Simulation summary

With rev-vdW-DF2, we obtain for the reaction Rh(Cp)* + O* → Rh(cyclo[CCHCHCHCH])* + OH* on Rh(111) (remark: this method missed its lab check) an E_TS − E_IS, with the reactants adsorbed separately as the initial state of 1.58 eV.

Calculations on the gas-phase reaction SiH2(NMe2)2 → Si(NMe2)2 + H2 with transition-state theory on CCSD(T)//PBE0-D3(BJ) (remark: not checked against measurements) yield a log10 of the high-pressure-limit rate constant in s⁻¹ at 200 °C of -19.9, a log10 of the high-pressure-limit rate constant in s⁻¹ at 300 °C of -14.0 and a log10 of the high-pressure-limit rate constant in s⁻¹ at 400 °C of -9.9.

With r²SCAN+rVV10, we obtain for a ferroelectric Pca2_1 HfO2(001) film sandwiched between Mo(110) electrodes under short-circuit conditions (6 cation planes thick, bcc Mo strained to fit the film, abrupt single-domain model, polarization counted from cubic fluorite, at the interface that the polarization points away from) (remark: not checked against measurements) an interfacial O–Mo contact density (O in the film, Mo in the electrode) of 19.1 per nm², a shortest O(film)–Mo(electrode) distance of 2.06 Å, an average O(film)–Mo(electrode) contact distance of 2.19 Å, an interfacial Hf–Mo contact density (Hf in the film, Mo in the electrode) of 28.0 per nm², a shortest Hf(film)–Mo(electrode) distance of 2.95 Å and an average Hf(film)–Mo(electrode) contact distance of 3.44 Å.

Calculations on a neutral C atom on Ge's site in clean germanium (111) surface with a 2×2 array of adatoms (periodic surface cell, 1.66 nm²) with r²SCAN+rVV10 (remark: this method missed its lab check) yield a segregation energy from the sixth atomic layer to an adatom's place (negative if favourable) of 1.35 eV, a segregation energy from the sixth atomic layer to the top atomic layer (a site that bears an adatom) (negative if favourable) of 0.59 eV, a segregation energy from the sixth atomic layer to the top atomic layer (a threefold site) (negative if favourable) of -0.19 eV, a ΔE_seg(L6→L2), negative for favourable segregation of -0.40 eV and a 6th-to-3rd-layer segregation energy, negative when segregation is favoured of -0.16 eV.

Calculations on an Al atom (bonded to O and 2 C, and to 2 O of the surface) of intact adsorbed AlMe2(OiPr) on hydroxylated (-111) face of monoclinic-phase HfO2 bearing 2.3 terminal and 2.3 bridging OH groups per square nanometer (coverage 0.76 × 10¹⁴ cm⁻²) with r²SCAN ΔSCF on r²SCAN+rVV10 geometries (remark: its lab check passed, but had no case like this; its calibration, in a metal, may not carry over) yield an Al 2p3/2 core ionization energy (relative to the vacuum level of the surface with no adsorbate, calibrated using one experimental peak) of 78.30 eV.

Calculations on one additional O atom incorporated in an amorphous Ta4N5 matrix (zero-point energy omitted, average of the model structures) with RPBE on rescaled r²SCAN geometries (remark: not checked against measurements; a most stable site has a host atom moved to another place, and a lower one may have been missed; a learned potential made the glass) yield a solution energy per atom at the most stable site relative to triplet O2 gas of -3.67 eV.

Calculations on O-deficient, N-doped tetragonal HfO2 (P42/nmc) with 6.25% N on anion sites and 3.12% compensating vacancies on O sites (Hf32O58N4 supercell, cell shape and volume relaxed to zero stress) with HSE06 (remark: not checked against measurements; the tetragonal cell is distorted, and is tetragonal only on average) yield an average high-frequency dielectric constant ε_∞ of 4.58.

Calculations on the etch step (*Ge)SiF3 + HF(g) → *GeH + SiF4(g) (HF breaking the last Si-Ge back bond; once the site has reacted with 2 F2; Ge in place of two of the site's Si neighbours) on Si(100)-(2×1):F with one F on each dimer atom (1.18 nm^2 surface supercell) with r²SCAN+rVV10 (remark: other bonds change too) yield a zero-point correction to ΔE_r, non-interacting reactants to non-interacting products of 0.01 eV.

With HSE06 ΔSCF on r²SCAN geometries, we obtain for a Ga atom (neighbours O at 1.89, 1.91, 1.93, 1.98 and 2.08 Å; nearest metal Zn at 2.85 Å; 3.33 Å from the defect) at interstitial H (charge +1; as a hydroxyl; nearest metals Ga at 2.4 Å, Zn at 2.5 Å, In at 2.5 Å, Zn at 2.7 Å and In at 2.7 Å) in non-crystalline In–Ga–Zn oxide with [In]:[Ga]:[Zn] = 4:2:3 (remark: not checked against measurements; a learned potential made the glass; without the cell's charged background, about 0.2 eV higher per unit of positive charge) a ΔE_B(Ga 2p) with respect to the pristine-film Ga average of 0.48 eV.

Calculations on the second intermediate in the aqueous cleavage of the P-O bond of PO(OH)2-OPO(OH)2 (a cluster model of phosphosilicate glass) by HF with H3O⁺ (3 further explicit waters, etchant at 1 mol/L, its parts already together, associative path; at this point: adduct) with ωB97M-V/SMD//B3LYP-D4 yield a Wiberg bond index of the P–O bond to the leaving group of 0.57, a central P atomic charge (IAO) of 2.29 e, an IAO-derived partial atomic charge on the O being displaced of -0.95 e and a Wiberg bond index of the newly formed P–F bond of 0.52.

Calculations on an O atom (bonded to 4 In; 3.72 Å from the defect) at interstitial H (charge +1; as a hydroxyl; nearest metals Ga at 2.6 Å, In at 2.6 Å, In at 2.6 Å, In at 3.0 Å and Zn at 3.2 Å) in amorphous In-Ga-Zn oxide (In:Ga:Zn = 3:1:1) with r2SCAN (remark: such values missed their lab check; a learned potential made the glass) yield a NQCC C_Q for ¹⁷O of 2.07 MHz and an EFG asymmetry parameter η of 0.36.

Calculations on an O atom (neighbours Ga at 1.91 Å (which has 4 O), Zn at 1.97 Å (4 O), Zn at 2.05 Å (5 O), In at 2.63 Å (6 O); 1.75 Å from the defect) at an O vacancy (charge +2; the missing O was bonded to 1 In, 1 Ga and 1 Zn; nearest metals Ga at 1.7 Å, Zn at 2.4 Å, In at 2.9 Å, Zn at 3.1 Å and In at 3.6 Å) in a-InGaZnO4 obtained at a quenching rate of 270 K ps⁻¹ with r2SCAN (remark: not checked against measurements; a learned potential made the glass; the structure isn't a minimum in HSE06; without the cell's charged background, about 0.2 eV higher per unit of positive charge; with the core hole its sign may differ) yield an initial-state chemical shift of the O 1s binding energy from its mean in the defect-free film of 0.64 eV and an O 1s binding energy shift in the initial-state approximation, relative to the same atom without the defect of 0.71 eV.

With HSE06-D3(BJ)//r²SCAN+rVV10, we obtain for the reaction O-H* + HfCpCl3 → O-HfCl3* + CpH (HfCpCl3 = trichloro(cyclopentadienyl)hafnium) on hydroxylated monoclinic ZrO2(-111), with 4.5 bridging OH per nm² (1.33 nm² cell) (remark: r2SCAN+rVV10 missed its lab check on barriers; a higher saddle may lie on the way; includes a rearrangement of the surface) an E_a from the adsorbed state of 1.13 eV.

Calculations on an isolated neutral B–Ga atom pair (most stable electronic state found, E = 0 for the dissociated atoms) with scalar-relativistic CCSD(T) (remark: not checked against measurements) yield an interaction potential at an internuclear distance of 1.4 Å of 3.892 eV, an interaction potential at an internuclear distance of 1.5 Å of 1.654 eV, an interaction potential at an internuclear distance of 1.6 Å of 0.195 eV and an interaction potential at an internuclear distance of 1.8 Å of -1.249 eV.

Calculations on an isolated pair of neutral Ti and Re atoms (lowest electronic state found, head-on collision, by centre-of-mass energy) with scalar-relativistic LDA (remark: not checked against measurements) yield an apsis of the collision at 300 eV of 0.835 Å, an apsis of the collision at 1000 eV of 0.623 Å and an apsis of the collision at 3000 eV of 0.4468 Å.

With ωB97M-V//ωB97X-D3(BJ), we obtain for gaseous Mo(EtCp)⁺ (triplet, rearranged, cation of: (ethylcyclopentadienyl)molybdenum) an electronic energy of the quintet relative to the triplet of 0.22 eV.

Calculations on the dissociation of adsorbed AlHI2 into adsorbed AlI2 and H on Mo(110) with RPBE//rev-vdW-DF2 (remark: a bond is so stretched that an adsorbate may be little more than its pieces; no saddle, as the path falls straight to the products; a reactant or product has no intact minimum; further bonds break past the saddle) yield a top of the proposed energy profile, referenced to the adsorbed reactant of 0.17 eV.

Calculations on a single Mo adatom on Re(1 ML, pseudomorphic)/Ru(0001) with PBEsol (remark: not checked against measurements; the added element's arrangement is assumed) yield a ΔE_hop, easy direction of 0.505 eV.

With LDA, we obtain for polar orthorhombic (Pca21) Hf0.5Zr0.5O2 with Ga on 3.12% of the cation sites and F on 1.56% of the anion sites (stress-free, one quasi-random Zr16Hf15GaO63F cell, uniform polarization reversal with the polar and spacer layers swapping roles) (remark: not checked against measurements; the band's highest image may be no saddle; another path to the same state is lower) a ferroelectric switching barrier of 136.7 meV per formula unit.

With r²SCAN-D4//ωB97X-D3(BJ), we obtain for the gas-phase dissociation InBr3(thf) → InBr2(thf) + Br (thf: tetrahydrofuran) (remark: not checked against measurements) a bond dissociation energy at 0 K of 3.39 eV.

Calculations on the reaction ScI3* + H* → ScI2* + HI* on Al/Sc-terminated Al3Sc(111) with harmonic transition-state theory on r²SCAN+rVV10//rev-vdW-DF2 (remark: the same calculation in rev-vdW-DF2 missed its lab check on barriers; no saddle, and the path may rise further) yield a log10 of the forward rate constant in site⁻¹ s⁻¹ at 200 °C and unit coverages of -14.0, a log10 of the forward rate constant in site⁻¹ s⁻¹ at 300 °C and unit coverages of -9.0 and a log10 of the forward rate constant in site⁻¹ s⁻¹ at 400 °C and unit coverages of -5.5.

Calculations on gaseous GaCl3(PMe3)⁻ (doublet, anion of: trichloro(trimethylphosphine)gallium) with ωB97X-D3(BJ) yield a net atomic charge of gallium in the Hirshfeld scheme of 0.14 e, a Hirshfeld charge per Cl atom of -0.41 e, a Hirshfeld charge on the trimethylphosphine ligand of 0.10 e, a Hirshfeld spin population on the Ga atom of 0.58, a spin population (Hirshfeld) of each chlorine atom of 0.13 and a Hirshfeld α − β electron population of the P(CH₃)₃ ligand of 0.02.

Calculations on rutile-structured TiO2 with Ti-site Hf substitution (1 in 8 f.u.) ((001) epilayer, in-plane strain ε_∥ = +2%, space group C2, rutile prototype axes a ≤ b) with PBEsol on r²SCAN+rVV10 geometries (remark: not checked against measurements) yield an average a-axis dynamical effective charge of titanium of 5.64 e, a mean titanium dynamical effective charge along the b axis of 5.64 e, a mean Ti Born charge Z* parallel to the c axis of 7.33 e, an average a-axis dynamical effective charge of hafnium of 5.70 e, a mean hafnium dynamical effective charge along the b axis of 5.70 e and a mean Hf Born charge Z* parallel to the c axis of 7.09 e.

With rev-vdW-DF2, we obtain for the reaction CuO(Cp)* → Cu(Cp)* + O* on Cu(111) (remark: this method missed its lab check; the saddle has no imaginary mode on a rigid slab) a transition-state energy relative to the adsorbed reactant of 0.29 eV.

With r2SCAN, we obtain for an O atom (bonded to 2 Ga and 1 Zn; 2.75 Å from the defect) at an O vacancy holding two H (charge +2; as one H on metal and a hydroxyl; the missing O was bonded to 3 Ga; nearest metals Ga at 1.6 Å, Ga at 2.0 Å, Ga at 2.3 Å, Zn at 3.1 Å and Ga at 3.2 Å) in amorphous ternary oxide containing gallium and zinc in a mole ratio of 2 to 1 (remark: such values missed their lab check; a learned potential made the glass) a NQCC C_Q for ¹⁷O of 4.38 MHz and an EFG asymmetry parameter η of 0.72.

Calculations on oxygen vacancy (V_O) in amorphous indium gallium zinc oxide with In:Ga:Zn = 10:1:1 (25 electron-trapping sites sampled, Fermi level at the CBM) with DD-PBE0 (remark: a learned potential made the glass; not checked against measurements) yield a percentage of sites favoring the +2 charge state energetically of 72 % and a percentage of sites favoring the 0 charge state energetically of 28 %.

With r2SCAN, we obtain for an O atom (bonded to 1 In and 2 Ga; 3.42 Å from the defect) at interstitial H (charge -1; as a hydroxyl; nearest metals Ga at 2.6 Å, Ga at 2.6 Å, In at 2.8 Å, Ga at 3.1 Å and Ga at 3.1 Å) in amorphous ternary oxide containing indium and gallium in a mole ratio of 1 to 5 (remark: such values missed their lab check; a learned potential made the glass; metals trap two of the electrons, and in HSE06 such forms are almost never as stable as charge +1) a NQCC C_Q for ¹⁷O of 6.30 MHz and an EFG asymmetry parameter η of 0.26.

With RPBE//rev-vdW-DF2, we obtain for cleavage of hydrogen from surface-bound H2O, with OH and H both staying adsorbed, on tetragonal MoSi2(112) terminated by silicon a transition-state energy relative to the adsorbed reactant of 0.49 eV and a transition-state energy referenced to the vapor-phase reactant of 0.36 eV.

Calculations on Al/Ni-terminated NiAl(110) with one Al atom 4.2 Å below the surface replaced by Sc with rev-vdW-DF2 (remark: this method missed its lab check on pure metals) yield an E_f(Sc_Al) with respect to solid Sc and Al of 0.47 eV.

With PBE0-D3(BJ)//ωB97X-D3(BJ), we obtain for the metathesis reaction Rh(CH2CHCH2)3 + SiH2Cl2 → Rh(CH2CHCH2)2Cl + SiH2ClCH2CHCH2 in the gas phase (remark: not checked against measurements) an enthalpy change from reactants to products at 298 K of 41.4 kJ/mol.

With r²SCAN-D4/SMD//B3LYP-D4 with no outer waters, we obtain for the aqueous conversion of [NbOF3(OH)(H2O)]⁻ (distorted octahedral, singlet) to [NbOF3(OH)]⁻ (square pyramidal, singlet) (equation balanced using liquid H2O) (remark: not checked against measurements) a standard Gibbs free energy change at 25 °C of 8.6 kJ/mol.

With transition-state theory on rev-vdW-DF2//r²SCAN+rVV10 (no better than guessing on published processes), we obtain for the initial uptake of bis(cyclopentadienyl)ruthenium after the inhibitor pyridine (100 Pa; a layer with a one-molecule gap in each cell wherever it stays) on bare TiN(100) surface relative to an amorphous Si3N4 surface with NH2 and NH densities of 4.3 and 4.3 nm⁻² (p_precursor = 10 Pa) (remark: this method missed its lab check on sticking probabilities; first steps on ideal surfaces, not a film's selectivity; one patch of a glass that a learned potential made; the limits are for a further step that takes 1 s or no time; the slab has a lower form; this approach missed its lab check on selectivity; uptake on TiN(100) is rough) a lower limit of log10 of the uptake rate on TiN(100) over that on Si3N4 at 150 °C of -9.9, a lower limit of log10 of the uptake rate on TiN(100) over that on Si3N4 at 250 °C of -10.3, a lower limit of log10 of the uptake rate on TiN(100) over that on Si3N4 at 350 °C of -9.0, an upper bound on log10(r_TiN(100)/r_Si3N4) at 150 °C of 0.9, an upper bound on log10(r_TiN(100)/r_Si3N4) at 250 °C of 0.9 and an upper bound on log10(r_TiN(100)/r_Si3N4) at 350 °C of 0.9.